Simulation summary

| formula | symmetry | case | theory | remark | result |
|---|---|---|---|---|---|
| LaMg₄Cu | P6̄2m | r²SCAN geometry | r2SCAN + Boltzmann transport with a constant relaxation time | this method missed its lab check on Hall coefficients for a constant mean free path; so anisotropic that a polycrystal's value can lie far from the mean | ordinary Hall effect (OHE) coefficient in a weak a-axis magnetic field at 295 K (negative for electrons) 2.74 ×10⁻¹⁰ m³/C; low-field ordinary Hall coefficient RH at 295 K for B ∥ c 12.5 ×10⁻¹⁰ m³/C; ordinary RH at 295 K (low-field limit, directional average, negative if electron-like) 5.99 ×10⁻¹⁰ m³/C |
| Lu₃Ir | Pnma | r²SCAN geometry, c < a < b setting | r2SCAN + Boltzmann transport with a constant relaxation time | this method missed its lab check on Hall coefficients for a constant mean free path; the mean Hall coefficient's sign depends on the scattering that is assumed | ordinary Hall effect (OHE) coefficient in a weak a-axis magnetic field at 295 K (negative for electrons) -3.13 ×10⁻¹⁰ m³/C; low-field ordinary Hall constant at 295 K for a field applied along the b direction (positive if hole-like) 4.80 ×10⁻¹⁰ m³/C; low-field ordinary Hall coefficient RH at 295 K for B ∥ c 4.69 ×10⁻¹⁰ m³/C; ordinary RH at 295 K (low-field limit, directional average, negative if electron-like) 2.12 ×10⁻¹⁰ m³/C |
| BaRh₂Ge₂ | I4/mmm | r²SCAN geometry | PBEsol + Boltzmann transport with a constant mean free path | the same calculation in r2SCAN missed its lab check; the mean Hall coefficient's sign depends on the scattering that is assumed | ordinary Hall effect (OHE) coefficient in a weak a-axis magnetic field at 295 K (negative for electrons) 7.43 ×10⁻¹⁰ m³/C; low-field ordinary Hall coefficient RH at 295 K for B ∥ c -18.1 ×10⁻¹⁰ m³/C; ordinary RH at 295 K (low-field limit, directional average, negative if electron-like) -1.06 ×10⁻¹⁰ m³/C |
| ZrPdGe | Pnma | DFT-r2SCAN optimised structure, b0 < a0 < c0 | r2SCAN + Boltzmann transport with a constant relaxation time | this method missed its lab check on Hall coefficients for a constant mean free path; its Fermi surface is small, so slight doping could change this greatly | ordinary Hall effect (OHE) coefficient in a weak a-axis magnetic field at 295 K (negative for electrons) -270 ×10⁻¹⁰ m³/C; low-field ordinary Hall constant at 295 K for a field applied along the b direction (positive if hole-like) 88.5 ×10⁻¹⁰ m³/C; low-field ordinary Hall coefficient RH at 295 K for B ∥ c 96.6 ×10⁻¹⁰ m³/C; ordinary RH at 295 K (low-field limit, directional average, negative if electron-like) -28.3 ×10⁻¹⁰ m³/C |
| Ca5Pt3 | I4/mcm | r2SCAN structure | HSE06 + Boltzmann transport with a constant mean free path | the same calculation in r2SCAN missed its lab check | ordinary Hall effect (OHE) coefficient in a weak a-axis magnetic field at 295 K (negative for electrons) -0.423 ×10⁻¹⁰ m³/C; low-field ordinary Hall coefficient RH at 295 K for B ∥ c -3.73 ×10⁻¹⁰ m³/C; ordinary RH at 295 K (low-field limit, directional average, negative if electron-like) -1.52 ×10⁻¹⁰ m³/C |
| Cu₇Cd₄As | Pnnm | r²SCAN geometry, c < a < b setting | HSE06 + Boltzmann transport with a constant relaxation time | the same calculation in r2SCAN missed its lab check on Hall coefficients for a constant mean free path; a component's sign depends on the scattering that is assumed | ordinary Hall effect (OHE) coefficient in a weak a-axis magnetic field at 295 K (negative for electrons) 0.416 ×10⁻¹⁰ m³/C; low-field ordinary Hall constant at 295 K for a field applied along the b direction (positive if hole-like) -0.117 ×10⁻¹⁰ m³/C; low-field ordinary Hall coefficient RH at 295 K for B ∥ c -0.702 ×10⁻¹⁰ m³/C; ordinary RH at 295 K (low-field limit, directional average, negative if electron-like) -0.134 ×10⁻¹⁰ m³/C |
| LaRhIn | P-62m | r2SCAN structure | r2SCAN + Boltzmann transport with a constant mean free path | this method missed its lab check; a component's sign depends on the scattering that is assumed; the bands' parts of the mean Hall coefficient nearly cancel, so unequal scattering could change even its sign | ordinary Hall effect (OHE) coefficient in a weak a-axis magnetic field at 295 K (negative for electrons) -1.27 ×10⁻¹⁰ m³/C; low-field ordinary Hall coefficient RH at 295 K for B ∥ c 1.64 ×10⁻¹⁰ m³/C; ordinary RH at 295 K (low-field limit, directional average, negative if electron-like) -0.298 ×10⁻¹⁰ m³/C |
| Pd₂Ga | Pnma | DFT-r2SCAN optimised structure, b0 < a0 < c0 | r2SCAN + Boltzmann transport with a constant mean free path | this method missed its lab check; the bands' parts of the mean Hall coefficient nearly cancel, so unequal scattering could change even its sign | ordinary Hall effect (OHE) coefficient in a weak a-axis magnetic field at 295 K (negative for electrons) 0.850 ×10⁻¹⁰ m³/C; low-field ordinary Hall constant at 295 K for a field applied along the b direction (positive if hole-like) 0.061 ×10⁻¹⁰ m³/C; low-field ordinary Hall coefficient RH at 295 K for B ∥ c 1.21 ×10⁻¹⁰ m³/C; ordinary RH at 295 K (low-field limit, directional average, negative if electron-like) 0.707 ×10⁻¹⁰ m³/C |